Simulation summary

At the r2SCAN level, tetragonal AlFe₃Si₂ (P4/mmm, #123) shows a linear strain along a (%) per 1% increase in volume of 0.32 and a relative change in cell parameter c (%) for a relative volume change of 1% of 0.35.
At the r²SCAN and r²SCAN+rVV10 level, monoclinic Se₃S₂ (Cc, #9) (remark: signs depend on the cell's orientation) shows an ionic contribution to the Pockels coefficient r11 of -1.66 pm/V, an ionic contribution to the Pockels coefficient r62 of -2.05 pm/V, an ionic contribution to the Pockels coefficient r21 of -0.73 pm/V, an ionic contribution to the Pockels coefficient r31 of 0.13 pm/V, an ionic contribution to the Pockels coefficient r13 of -0.11 pm/V and an ionic contribution to the Pockels coefficient r53 of -0.09 pm/V.